First-principles data

When a tungsten-for-copper substitution (W_Cu) in L21 AlCu2Ti (1-in-16 replacement) is calculated with HISS, the electronic DOS in a window of about ±0.4 eV centered on the Fermi energy is 0.288 states/eV per atom.